We ran RPBE on interstitial fluorine at the (210)[001] Σ5 symmetric tilt grain boundary of fluorite NiSi2 (one impurity atom per 1.30 nm²) (remark: not checked against measurements) and found that its E_seg,min (bulk interstitial reference in NiSi2, negative = bound) is -1.95 eV.